Simulation summary

compound; space group; method; density ρ [g/cm³]; average nearest-neighbor distance [Å]; lattice constant a [Å]; c [Å]; ⟨d⟩ from the Al site to its 12 NNs [Å]
HfNi6Al; P-6m2; DFT (r2SCAN); 9.772; 2.494; 5.150; 4.125; 2.565